Relaxed structures from a DFT study of cleavage through a sheet of Ge on Mo sites in the (100) plane of Mo (Im-3m); 2.52 Ge per nm² or 1 per 4 primitive cells of the plane, neutral cell, cut between atomic planes 1.58 Å apart

They can include metastable forms, forms that only their symmetry keeps from distorting, and reference structures, such as a clean host or a free molecule. Many lattices were held, and may come from another functional. Learned potentials proposed many of the starting structures, and made any amorphous part.

A slab (1 Ge and 39 Mo atoms), relaxed in r2SCAN with the first 8 atoms held:
40
Lattice="6.3028 0 0 0 6.3028 0 0 0 26.7" pbc="T T F"
Mo 1.576 1.576 12.553
Mo 4.727 1.576 12.553
Mo 1.576 4.727 12.553
Mo 4.727 4.727 12.553
Mo 0 0 14.128
Mo 3.152 0 14.128
Mo 0 3.151 14.128
Mo 3.152 3.151 14.128
Mo 1.404 1.403 6.359
Mo 4.906 1.745 6.36
Mo 4.555 4.555 6.363
Mo 1.745 4.906 6.36
Mo 3.161 0.009 7.794
Mo 3.141 3.141 7.792
Mo 0.009 3.16 7.794
Mo 6.295 6.294 7.793
Mo 1.574 1.574 9.406
Mo 4.73 1.579 9.406
Mo 1.579 4.73 9.406
Mo 4.727 4.726 9.408
Mo 3.15 3.149 10.953
Mo 6.302 3.151 10.958
Mo 3.151 6.302 10.958
Mo 6.3 6.3 10.958
Mo 1.58 1.58 15.73
Mo 4.724 1.578 15.729
Mo 1.578 4.724 15.729
Mo 4.725 4.725 15.729
Mo 3.152 0.001 17.248
Mo 0.001 3.152 17.248
Mo -0.001 6.302 17.228
Mo 3.151 3.151 17.321
Mo 1.553 1.553 18.907
Mo 4.752 1.552 18.906
Mo 1.552 4.752 18.906
Mo 4.751 4.751 18.908
Mo 6.301 6.3 20.239
Mo 3.15 0.004 20.256
Mo 0.004 3.15 20.256
Ge 3.152 3.152 20.411

A periodic cell of the crystal with a sheet of the guest (GeMo39), relaxed in r2SCAN with its height free:
{"group": "P4/mmm", "cell": {"a": 6.303, "c": 15.749}, "sites": [["Ge", "1d", 0.5, 0.5, 0.5], ["Mo", "1b", 0, 0, 0.5], ["Mo", "2e", 0, 0.5, 0.5], ["Mo", "2g", 0, 0, 0.1009], ["Mo", "2g", 0, 0, 0.3003], ["Mo", "2h", 0.5, 0.5, 0.1011], ["Mo", "2h", 0.5, 0.5, 0.3023], ["Mo", "4i", 0, 0.5, 0.0999], ["Mo", "4i", 0, 0.5, 0.2998], ["Mo", "4j", 0.2499, 0.2499, 0], ["Mo", "8r", 0.2477, 0.2477, 0.3992], ["Mo", "8r", 0.25, 0.25, 0.2002]]}
